DFT results

Task: estimate the DFT (r2SCAN) result for SrCaFeAlO5 (P212121).
Answer: density ρ 4.27 g/cm3, signed distance to the hull of all other phases (positive above) 16 meV per atom and crystal binding energy relative to isolated atoms 5.76 eV per atom

Q: What does DFT (r2SCAN) give for Ca<sub>3</sub>CrN<sub>3</sub>(10-10) (P6<sub>3</sub>/m, #176) (NSP calculation)?
A: The E<sub>surf</sub> is 0.97 J/m^2.

Measurements on AuAl (distorted MnP (B31) type, P21/m) find a density of 11 g/cm³ (X-ray density, Guinier X-ray diffraction).
Q: What does DFT (r2SCAN) give for AuAl (P2<sub>1</sub>/c, #14)?
A: The density ρ is 10.64 g/cm3, the signed distance to the hull of all other phases (positive above) is 60 meV per atom, the crystal binding energy relative to isolated atoms is 3.86 eV per atom and the DOS at E<sub>F</sub> is 0.25 per eV per atom.

Task: estimate the DFT (r2SCAN) result for CeBC (Cmcm).
Answer: density ρ 6.62 g/cm3, signed distance to the hull of all other phases (positive above) 74 meV per atom, crystal binding energy relative to isolated atoms 6.40 eV per atom and DOS at E<sub>F</sub> 0.56 per eV per atom

Task: estimate the DFT (r2SCAN) result for Mn<sub>3</sub>Co<sub>4</sub>Al (I4/mmm, #139).
Answer: largest local moment 3.01 Bohr magnetons, μ<sub>0M</sub> 1.54 T, magnitude of the spin polarisation P at the Fermi energy 89 % and energy gain of the FM state over the most stable alternative spin configuration 95 meV per magnetic atom

Q: What does DFT (r2SCAN) give for TiSiS (P4/nmm, #129) (remark: metallic, and in good metals electrons carry most of the heat)?
A: The Debye sound velocity is 5.45 km/s, the highest acoustic velocity v<sub>max</sub> over all propagation directions is 8.85 km/s, the lowest elastic wave velocity along any direction is 4.68 km/s, the polycrystalline acoustic impedance is 32.8 MRayl and the minimum lattice thermal conductivity at 300 K (Cahill model) is 1.28 W/m-K.

Task: estimate the DFT (r2SCAN) result for PtCu2Be8Zn (R3m).
Answer: formation energy per atom -0.28 eV per atom

Task: estimate the DFT (r2SCAN) result for ScTa<sub>2</sub>N (I4/mmm, #139).
Answer: density ρ 11.65 g/cm3, signed distance to the hull of all other phases (positive above) 75 meV per atom, crystal binding energy relative to isolated atoms 7.20 eV per atom and DOS at E<sub>F</sub> 0.56 per eV per atom

Q: What does DFT (r2SCAN) give for KIn<sub>6</sub>SbAs<sub>4</sub>Te<sub>2</sub> (P-4m2, #115)?
A: The calculated bandgap is 0.22 eV.

Task: estimate the HSE06 with spin-orbit coupling result for SrPbSeIF (P4/nmm, #129).
Answer: ΔE<sub>g</sub> (smallest vertical gap minus band gap, HSE06 with SOC) 0.00 eV and HSE06 energy gap without minus with spin-orbit interaction 0.48 eV

Task: estimate the DFT (r2SCAN) result for Zr<sub>5</sub>Sn<sub>4</sub>O<sub>15</sub> (P-1, #2).
Answer: modulus of rigidity (G) 48 GPa and modulus of elasticity 127 GPa

Task: estimate the DFT (r2SCAN) result for BCN (Cc, #9).
Answer: magnetic moment per atom 0.00 μB/atom